Simulation summary

According to ωB97M-V/SMD//B3LYP-D4 with no outer waters, the ligand exchange reaction [VOF(H2O)4]⁺ + F⁻ → [VOF2(H2O)3] + H2O in water (remark: this method missed its lab check; the method's mean absolute error on like measurements is 8.1 log units) has a log10 of the association constant at 25 °C of 18.8 and a ΔrG° at 25 °C of -107.3 kJ mol⁻¹.
According to RPBE, an isolated Lu adatom on C15-structured Al2Lu(111) with Al termination (ideal cut, lowest-energy termination) (remark: not checked against measurements) has an E_form^eff (T = 300 °C, vs. bulk crystal at exact stoichiometry) of 0.44 eV.
According to PBEsol + spin-orbit coupling + Boltzmann transport, thin melt-quenched Ru cap on face-centered cubic Ir(111) (layer of 31 atoms per nm², mean of 2 samples, 102 Å² surface cell) (remark: the same calculation in r2SCAN missed its lab check; a learned potential made the layer; so thin a layer can crystallize, which makes the result depend on the cell) has a complement of the specularity parameter, 1 - p (0 for specular scattering) of 0.481 and a surface-scattering contribution to the resistivity–thickness product per surface, thick-film limit of 3.00 μΩ cm nm.
At the HSE06 on r2SCAN geometries level, an O atom (of a hydroxyl; neighbours Zn at 2.03 Å (which has 3 O), Zn at 2.08 Å (5 O), Zn at 2.09 Å (4 O), Zn at 2.20 Å (5 O); H at 1.059 Å; 1.06 Å from the defect) at interstitial H (charge -1; as a hydroxyl; nearest metals Zn at 2.3 Å, Zn at 2.4 Å, Zn at 2.5 Å, In at 2.5 Å and Zn at 2.7 Å) in amorphous In-Ga-Zn oxide (In:Ga:Zn = 2:1:3) (remark: such values missed their lab check; a learned potential made the glass; it may ionize in a larger cell; metals trap two of the electrons, and in HSE06 such forms are almost never as stable as charge +1; includes a lasting rearrangement of the glass) shows a nuclear quadrupole coupling constant C_Q of ¹⁷O of 1.45 MHz and a quadrupole asymmetry parameter η of 0.77.